compound  symmetry  case  theory  result
HfTa4C5  R-3m  +0.5% biaxial strain in the (0001) plane  r2SCAN meta-GGA  near-Fermi-level density of states (DOS, window half-width ≈ 0.2 eV) 0.256 states/eV per atom
SrFeSiO2  P4/mmm  -  GGA-PBE  volume 15 Å^3/atom